HSE run on 4H-CSi, H interstitial neighboring Cl on the C site, 4H polytype, charge +1, spin 1/2, on the quasi-cubic site of C, about C1 symmetry, nucleus: Cl with 4 Si at 2.21 to 2.51 Å, part of the defect, 2.51 Å from the atom with the most spin (remark: the isotropic part lacks core polarization; in a test radical the isotropic part was over 25% off the all-electron value) finished: Fermi contact term for ³⁵Cl = 75.0 MHz, anisotropic HFCC b for ³⁵Cl (A∥ = a_iso + 2b) = 2.03 MHz